Computed values

DFT-PBEsol run on orthorhombic Ti2SiGe in Pmmm, #47, indium at the silicon position, 1 in 8 finished: substitution energy = 1.2 eV
SevenNet-l3i5 (machine-learned potential) run on w-BN in P6_3mc, #186, oxygen at the nitrogen position, 1 in 18 finished: substitution energy = -0.9 eV
DFT (LDA) run on monoclinic Si3C2Ge in P2_1, #4, arsenic at the germanium position, 1 in 4 (remark: doubtful: it includes the strain energy of another functional's geometry) finished: substitution energy = 0.2 eV
DFT-PBE run on rhombohedral FeCrO3 in R-3, #148, nickel at the iron position, 1 in 8 finished: substitution energy = 0.9 eV